Simulation summary

At the r2SCAN meta-GGA level, a (0001)-oriented kagome iron germanide surface (remark: on the Fe3Ge side of (0001), next to Fe) shows a barrier to splitting gaseous CH4 in r2SCAN of 1.251 eV, an energy of CH4's fragments side by side in r2SCAN of 0.23 eV and a transition-state energy for splitting CH4 in r2SCAN of 1.25 eV.